At the PBEsol level, Ti2Cr2C3 in C2/m, no. 12 shows a density of states within about 0.2 eV of the Fermi energy of 0.660 states/eV per atom. According to LDA, Au5In2Sn2 in P-3m1, no. 164 (remark: doubtful: it relaxed to a cell whose proportions differ from the given one's by over 8%) has a density of states within about 0.2 eV of the Fermi energy of 0.301 states/eV per atom.